{"compound": "H-saturated Si(100)-2×1 (two H per dimer, one on each Si)", "system": "band of the rock of CH2 bonded to C and Si (mixed with the rock of CH2 bonded to two C; one mode per cell) at the reacting site after the step Si-H* + Si(nPr)Cl3 → Si-Si(nPr)Cl2* + HCl, 1.2 nm² cell", "method": "DFT (PBEsol)", "remark": "the product may have lower forms", "ν̃_harm [cm^-1]": 660}
{"compound": "alpha-quartz SiO2", "space_group": "P3221, No. 154", "system": "phosphorus-boron pair (P_Si–B_Si), charge 0, C1 symmetry, local vibrational mode: the 2nd highest of 6", "method": "RPBE at r²SCAN's lattice", "remark": "its lab check passed, but had no case like this", "ν_harm [cm^-1]": 1276}
{"compound": "4H-SiC", "system": "hydrogen-magnesium pair (H_i–Mg_Si), 4H polytype, charge -1, Cs symmetry, local vibrational mode: the 3rd highest of 3, a bend or wag of H across its bond to C, in a phonon gap", "method": "HSE06 at r²SCAN's lattice", "remark": "its lab check passed, but had no case like this", "ν_harm [cm^-1]": 704}
{"compound": "HfO2(-111) (monoclinic, hydroxylated, terminal OH 2.3/nm², bridging OH 2.3/nm²)", "system": "band of the bend of OH bonded to two Hf (the higher in wavenumber of 2 such; 3 modes per cell) at the reacting site before the step O-H* + HfI4 → O-HfI3* + HI, 1.3 nm² cell", "method": "rev-vdW-DF2", "remark": "such values missed their lab check in r2SCAN+rVV10", "intensity-weighted band centre (harmonic) [cm^-1]": 1079}
{"compound": "bare (0001) surface of α-Al2O3", "system": "band of the C-H stretch of CH3 bonded to Si (one mode per cell) at the reacting site after the step SiMe3(NMe2) → SiMe3* + NMe2*, 1.4 nm² cell", "method": "rev-vdW-DF2", "remark": "such values missed their lab check in r2SCAN+rVV10; the product may have lower forms", "ν̃_harm [cm^-1]": 3019}
{"compound": "β-Si3N4", "system": "oxygen-hydrogen pair (O_i–H_i), charge +1, C1 symmetry, local vibrational mode: the highest of 2, mainly a stretch of O-H", "method": "PBEsol at r²SCAN's lattice", "ν_harm [cm^-1]": 3245}
{"compound": "zinc-blende SiGe", "space_group": "F-43m", "system": "interstitial Si, an ordered alloy, charge 0, C1 symmetry, local vibrational mode: the 4th highest of 4, mostly of atoms other than the defect's Si, in a phonon gap", "method": "DFT (r2SCAN)", "remark": "its lab check passed, but had no case like this", "ν_harm [cm^-1]": 280, "ω_harm (defect ²⁸Si → ³⁰Si) [cm^-1]": 280}